With r²SCAN, we obtain for H at an interstitial site in amorphous In-Ga-Sn oxide (In:Ga:Sn = 4:1:1 at. ratio) (number of atoms: 155, sample index: 1) (remark: a learned potential made the glass; the activation energy is too high, to judge by measurements) a long-range migration barrier from the deepest site (charge +1) of 1.43 eV. Calculations on the I-loss channel forming SiF2Cl⁻ in DEA to gaseous SiF2ClI with ωB97M-V//ωB97X-D3(BJ) (remark: not checked against measurements) yield a thermochemical threshold energy at 0 K of 0.52 eV.